Computed values

[DFT-r2SCAN] tetragonal Rh2UGe2 (I4/mmm): volume = 17.7 Å³ per atom
[DFT-r2SCAN] tetragonal Ni5MgP (P4/mmm): volume = 11.6 Å³ per atom
[DFT-r2SCAN] VRhPt2 (P4/mmm): volume = 14.3 Å³ per atom
[DFT-r2SCAN] Sc(SO4)Cl (P4/nmm): volume = 15.3 Å³ per atom
[r2SCAN+rVV10] triclinic C17H16N2S3 (P-1): volume = 10.3 Å³ per atom
[DFT-r2SCAN] Na2YPaS4 (P2/m): volume = 22.9 Å³ per atom
[DFT-r2SCAN] monoclinic NpAg3S4 (P2/c): volume = 20.3 Å³ per atom
[DFT-r2SCAN] tetragonal PdRhMo (I4mm): volume = 14.6 Å³ per atom